Q: What does DFT-r2SCAN give for EuLaO$_3$ [P3m1]?
A: The atomic volume is 15.4 A^3/atom.

Task: estimate the r2SCAN+rVV10 result for CuNa$_2$Cl$_2$F$_2$ [I4/mmm] (remark: the magnetic order is undecided).
Answer: maximum on-site magnetic moment 0.70 μ_B, net magnetization 0.10 T, magnitude of the spin polarization at the Fermi level 100 % and energy gain of the FM state over the most stable alternative spin configuration 0.0 meV per magnetic atom

When Al2S3 (P61) is measured, the formation enthalpy is -724 kJ/mol (single crystal, 298 K).
Q: What does DFT-r2SCAN give for Al$_2$S$_3$ [Cc]?
A: The E$_{form}$ is -1.24 eV atom⁻¹.

Task: estimate the r2SCAN+rVV10 result for Cr$_2$Rb$_9$P$_4$H$_5$ [C2/m].
Answer: E$_{form}$ -0.28 eV atom⁻¹

Q: What does r2SCAN+rVV10 give for KSbTe$_2$ [I4/mcm]?
A: The total magnetic moment per atom is 0.00 μ_B/atom.

Q: What does a learned potential, which relaxed it where DFT didn't give for RuMg$_8$Gd [P4/mmm]?
A: The volume V from ML-potential-only geometry optimization is 22.12 A^3/atom, the formation energy ΔE$_f$ predicted by a machine-learned interatomic potential (MLIP) for its own relaxed structure is -0.023 eV atom⁻¹ and the energy above the convex hull after relaxation with a machine-learned potential alone is 36 meV atom⁻¹.

Task: estimate the r2SCAN+rVV10 result for La4BiO4Br [Cmmm].
Answer: ρ$_{calc}$ 6.81 g/cm³, E$_{compound}$ − E$_{competing}$ phases -50 meV atom⁻¹ and atomization energy per atom 6.43 eV atom⁻¹

Q: What does DFT-r2SCAN give for Ca3Th3Sb2Se6 [C2]?
A: The E$_{form}$ is -1.81 eV atom⁻¹.